monoclinic HfO2 (P21/c), Lu on Hf's site next to interstitial Cu, charge +1, spin 1/2, about C1 symmetry, nucleus: O with 1 Cu at 1.91 Å and 3 Hf at 2.13 to 2.19 Å, 1.91 Å from the atom with the most spin
functional: DFT-HSE06
oxygen-17 hyperfine interaction tensor eigenvalue closest to zero: -16.3 MHz
principal component of A(¹⁷O) with the second-largest magnitude: -16.4 MHz
¹⁷O HFC principal value A_ii (greatest in magnitude): -66.5 MHz
core spin-polarisation contribution to A_iso(¹⁷O): 13.3 MHz